First-principles data

compound  case  method  remark  quadrupole coupling C_Q of ¹⁷O [MHz]  field-gradient asymmetry η
amorphous InGaZnO4 of low density (5.53 g/cm³)  O atom (bonded to 1 In, 1 Ga and 1 Zn; 3.21 Å from the defect) at interstitial H (charge +1; as a hydroxyl; nearest metals In at 2.6 Å, In at 2.6 Å, Zn at 2.8 Å, Ga at 3.0 Å and Ga at 3.0 Å)  r2SCAN  such values missed their lab check; a learned potential made the glass  4.89  0.35